Calculated properties

HSE06+D3 predicts that an isolated sheet of ZrP$_2$O$_6$F$_2$ (space group P-3m1) (2-layer stack) has an ionization potential of 9.24 eV. DFT (r2SCAN) gives the (001) surface of BaAgInP2 (space group C2/m) (9.1 Å film) an ionization potential of 3.03 eV. rMS-RPBEl predicts that the (1 0 0) surface of ordered Ge$_{0.5}$Si$_{0.5}$C (space group Ama2) (t$_{film}$ = 5.3 Å) has an ionization potential of 4.86 eV. DFT (PBEsol) predicts that the (11-20) surface of InCdAsS (space group R3m) (t$_{film}$ = 10.6 Å) has an ionization potential of 5.32 eV. DFT (r2SCAN) gives the (11-20) surface of BeSrAsH (space group P3m1) (t$_{film}$ = 7.9 Å) an ionization potential of 4.28 eV. DFT (PBEsol) predicts that the (1 1 0) surface of ordered Cd$_{0.5}$Hg$_{0.5}$Te (space group I-42d) (t$_{film}$ = 9.2 Å) has an ionization potential of 5.07 eV. SCAN predicts that the (001) surface of K2MgGeSe4 (space group I-42m) (10.0 Å film) has an ionization potential of 5.28 eV. hybrid DFT (HSE06) predicts that the (1 1 0) surface of CuLa$_3$O$_6$ (space group P2/m) (t$_{film}$ = 12.6 Å) has an ionization potential of 6.10 eV. DFT (PBEsol) gives the (1 0 0) surface of RbCs$_2$I$_3$ (space group Immm) (t$_{film}$ = 5.3 Å) an ionization potential of 5.40 eV. TASK gives the (1 0 0) surface of Mg$_2$BaAs$_2$ (space group I4/mmm) (t$_{film}$ = 12.9 Å) an ionization potential of 3.79 eV. HSEsol predicts that the (001) surface of Ge3Si (space group P21/m) (13.0 Å film, hydrogen-capped) has an ionization potential of 4.66 eV. r2SCAN+rVV10 predicts that the (1 0 0) surface of dicalcium stannate (Ca$_2$SnO$_4$) (space group Pbam) (t$_{film}$ = 14.3 Å) has an ionization potential of 5.82 eV. DFT (PBEsol) gives the (0 0 1) surface of TiAl$_2$SrO$_6$ (space group C2/c) (t$_{film}$ = 8.3 Å) an ionization potential of 5.94 eV. mTASK gives the (0 0 1) surface of CoPTe (space group P2$_1$3) (t$_{film}$ = 11.5 Å) an ionization potential of 4.64 eV. HISS gives the (1 0 0) surface of InZnNO (space group Pca2$_1$) (t$_{film}$ = 8.8 Å) an ionization potential of 6.33 eV. TASK predicts that the (0 1 0) surface of ordered Mg$_{0.25}$Cd$_{0.75}$S$_{0.25}$Se$_{0.75}$ (space group Cm) (t$_{film}$ = 4.2 Å) has an ionization potential of 6.36 eV.